At the PBEsol level, TiO2 (P42/nmc) (at 8 GPa) (remark: without LO-TO splitting) shows a highest Γ-point phonon frequency of 715 cm⁻¹. When TiO2 (rutile, P42/mnm) at ambient pressure is measured, the highest zone-centre phonon is 826 cm⁻¹ (Raman-active B2g mode).